InLiO (P4/mmm, No. 123), Zn_In defect, ε_biaxial = -1.5%, strain plane (001) in the ordered-cell basis, doping level 1/8 / rev-vdW-DF2 / density of states within about 0.4 eV of the Fermi energy: 0.173 states/eV per atom
Mg5O6Zn (P31m, No. 157), V_Mg[0] defect (site 1 of 2), supercell size: 36 atoms, reference: pure elements / DFT-PBEsol (remark: doubtful: the cell isn't fully relaxed) / defect formation energy: 8.91 eV
AsNRu (Pmn2_1, No. 31), (100) surface, 5.7 Å thick film / DFT-PBEsol / ionization potential: 4.76 eV
Hf2Se6Zr (P-31m, No. 162), 2D form, 1L / PBE+D3(BJ) / mean nearest-neighbor separation: 2.677 angstrom / z_max − z_min of the atomic positions: 3.178 angstrom / unit-cell parameter a: 6.474 angstrom
Pd3Rb2Se4 (Fddd, No. 70), (010) surface, 5.7 Å thick film / revPBE (remark: doubtful: it includes the strain energy of another functional's geometry) / surface energy γ: 0.59 J m-2
In5PAs4 (R3m), (11-20) surface, 4.3 Å film / DFT-PBEsol / ionization potential: 5.16 eV
InPd (Pm-3m, No. 221), (110) surface, 6.9 Å thick film / DFT-PBEsol / electron work function: 4.51 eV
In3AsSb2 (I-4m2) / DFT-PBE / E_f: -0.14 eV/atom
Fe2NiC (Cc) / DFT-r2SCAN / net magnetic moment μ: 1.16 μ_B/atom
Ag2Y (I4/mmm, No. 139), (100) surface, 9.1 Å thick film / PW91 / electron work function: 3.54 eV
NaSbTe2 (P3m1, No. 156), (11-20) surface, 7.8 Å thick film / HSE06@PBE (remark: doubtful: the cells may differ in a second way, such as a distortion that only some of them made, so their differences needn't come from the stated change) / electron affinity (EA): 3.93 eV
AsGaInP (Pmn2_1, No. 31) / GFN1-xTB (tight binding) / Hill shear modulus: 27.74 GPa / VRH-averaged elastic modulus E: 72.77 GPa